DFT-PBEsol predicts that Al4PtCuCo2 in P1 (+1.6% uniaxial strain along [001]) has an electronic DOS in a window of about ±0.2 eV centered on the Fermi energy of 0.681 states/eV per atom, an energy difference ΔE with respect to the unstrained lattice of 1.811 meV/atom and a uniaxial stress (tension positive) of 2.888 GPa.
DFT-PBEsol predicts that MoTiPb2O6 in P4/mmm (on the lattice of Ba2TiMoO6) has an electronic DOS in a window of about ±0.2 eV centered on the Fermi energy of 0.300 states/eV per atom.
DFT-PBE predicts that AgZn in P4/mmm has an electronic DOS in a window of about ±0.2 eV centered on the Fermi energy of 0.234 states/eV per atom and a mean Fermi speed of 14.69 10⁵ m/s.
DFT (LDA) gives MoReS2Se2 in P-6m2 (-0.5% biaxial strain in the (0001) plane) an electronic DOS in a window of about ±0.2 eV centered on the Fermi energy of 0.438 states/eV per atom.
revPBE predicts that MnGe2 in I4/mcm has an electronic DOS in a window of about ±0.2 eV centered on the Fermi energy of 0.542 states/eV per atom, a DOS spin polarization near EF of -14.91 % and a largest on-site spin moment of 1.759 μ_B.
DFT-PBEsol predicts that CuNiCo in I4mm has an electronic DOS in a window of about ±0.2 eV centered on the Fermi energy of 0.920 states/eV per atom, a mean Fermi speed of 3.120 10⁵ m/s, a DOS spin polarization near EF of -61.41 % and a largest on-site spin moment of 1.761 μ_B.
DFT-PBEsol gives Ni2Pt3CoFe2 in Pmm2 (+1.5% biaxial strain in the (001) plane, other dimensions held) (remark: doubtful) an electronic DOS in a window of about ±0.2 eV centered on the Fermi energy of 0.783 states/eV per atom, a DOS spin polarization near EF of -53.17 % and an energy difference ΔE with respect to the unstrained lattice of 8.969 meV/atom.
WC predicts that TiSi in Cmmm (at 7.5 GPa) has an electronic DOS in a window of about ±0.2 eV centered on the Fermi energy of 0.496 states/eV per atom.
DFT-PBEsol gives Ga2Al3N3As2 in Cm an electronic DOS in a window of about ±0.2 eV centered on the Fermi energy of 0.176 states/eV per atom.
DFT-PBE gives Pd2CoMn in Pmmm (+1% uniaxial strain along [001], other dimensions held) an electronic DOS in a window of about ±0.2 eV centered on the Fermi energy of 0.834 states/eV per atom, a mean Fermi speed of 3.062 10⁵ m/s, a DOS spin polarization near EF of -63.18 %, a largest on-site spin moment of 3.642 μ_B, an energy difference ΔE with respect to the unstrained lattice of 1.205 meV/atom and a uniaxial stress (tension positive) of 2.611 GPa.
DFT-r2SCAN gives TaNbCr4 in F-43m (+2% biaxial strain in the (001) plane) an electronic DOS in a window of about ±0.2 eV centered on the Fermi energy of 0.867 states/eV per atom.
DFT (LDA) gives CuNi4La in P-6m2 (+1% uniaxial strain along [0001]) an electronic DOS in a window of about ±0.2 eV centered on the Fermi energy of 1.003 states/eV per atom and a largest on-site spin moment of 0.000 μ_B.